{"formula": "As2 Cu13 S16 Sn1 V1", "sg": "Cc", "xc": "r2SCAN meta-GGA", "electric field gradient Vzz at Sn [×10²¹ V/m²]": 0.82, "EFG asymmetry (Sn)": 0.64, "electric field gradient Vzz at V [×10²¹ V/m²]": 0.20, "EFG asymmetry (V)": 0.28, "magnitude of CQ(V) [MHz]": 0.253, "frequency of the uppermost V NQR line [MHz]": 0.054}
{"formula": "calcium magnesium copper arsenide (Ca2MgCu3As4)", "sg": "P-4m2", "xc": "r2SCAN meta-GGA", "imaginary part of the interband dielectric function at 3 eV": 14, "imaginary part of the interband dielectric function at 5 eV": 8.0}
{"formula": "Si19Te8", "sg": "R3c", "xc": "HSE06 hybrid DFT", "computed band gap Eg [eV]": 1.4}
{"formula": "Sc2AgIn", "sg": "Fm-3m", "xc": "r2SCAN meta-GGA", "imaginary part of the interband dielectric function at 3 eV": 8.3, "imaginary part of the interband dielectric function at 5 eV": 7.1}
{"formula": "magnesium manganese oxide (MgMn3O7)", "sg": "R-3", "xc": "r2SCAN+U", "E_hull [meV per atom]": 33, "D_calc [g cm⁻³]": 4.19}
{"formula": "Cu2As2Se5", "sg": "C2/m", "xc": "r2SCAN+rVV10", "DOS at the Fermi level [per eV per atom]": 0.34}
{"formula": "rubidium yttrium actinium sulfide (Rb2YAcS4)", "sg": "P2/m", "xc": "r2SCAN+rVV10", "volume [Å^3/atom]": 30}
{"formula": "C11H16Cl2N2OPdS", "sg": "P-1", "xc": "r2SCAN+rVV10", "mh* at 7° from [011] [m_0]": 9.4, "mh* at 12° from [01−1] [m_0]": 22, "hole mass 12° off the bc-plane normal [m_0]": 41}